[HSE06] substitutional N on an O site near the amorphous HfO2/amorphous InGa3Zn2O8 interface, 1.9 Å into the amorphous HfO2 from interface 1, at a site bonded to 3 Hf + 1 Zn (remark: one site in one model): net spin magnetic moment in charge state +4 = 1 μ_B, distance from the N atom to its nearest bonded neighbor, O, in the +4 charge state = 1.310 Å, intrinsic atomic orbital (IAO) partial charge of N in charge state +4 = 0.11 e, largest atomic Hirshfeld spin population, on N, charge state +4 = 0.53 μ_B
[HSE06] interstitial carbon near the 4H-SiC(11-20)/SiO2 interface, 4.6 Å into the amorphous SiO2 from interface 2, bonded to 1 O + 1 Si at charge +2, bonded to 1 O + 2 Si at charge -2 (remark: one site in one model): net spin magnetic moment in charge state +1 = 1 μ_B, distance from the C atom to its nearest bonded neighbor, O, in the +1 charge state = 1.166 Å, intrinsic atomic orbital (IAO) partial charge of C in charge state +1 = -0.04 e, largest atomic Hirshfeld spin population, on O, charge state +1 = 0.40 μ_B